{"formula": "NbMo3C2N2", "sg": "Pm", "xc": "PET-MAD-S 1.6 (machine-learned potential)", "bulk modulus K [GPa]": 293}